Calculated properties

Calculations on a neutral Ta antisite on the Al site in cubic Ba2AlTaO6 (Fm-3m, #225) (40-atom host supercell) with r2SCAN+D3(BJ) (remark: doubtful: the moment doesn't fit the electron count, so bands are partly filled on this k-mesh) yield a total spin moment ms of the cell of 1.333 μ_B and a highest spin moment of any atom of 0.297 μ_B.
Calculations on a neutral Rb vacancy defect (site 2 of 2) in monoclinic Rb2KTlBr4 (P2/m, #10) (32-atom host supercell) with LDA (remark: doubtful) yield a total spin moment ms of the cell of 0.002 μ_B and a highest spin moment of any atom of 0.000 μ_B.